- gas-phase reaction Si(CH3)3(NHSi(CH3)3) + Si(O)(OSiH3)3 → Si(CH2)(CH3)2(NHSi(CH3)3) + Si(OH)(OSiH3)3, second reactant: a molecular model of a non-bridging oxygen, which is an Si-O radical; surface modeled: silica: ωB97X-D3(BJ) length of the newly formed O–H bond in the second product 0.96 angstrom, second-product Mayer bond order for the newly created O–H bond 0.93, q_Hirshfeld(O) at the reaction site in the second product -0.31 e